DFT results

Q: What does DFT (PBE) give for MgCd3Zn2O6 in P3m1?
A: The compression modulus is 102 GPa.

Task: estimate the MACE-MPA-0 (machine-learned potential) result for ZnSnN2 in R-3m (on the lattice of ZnGeN2).
Answer: compression modulus 323 GPa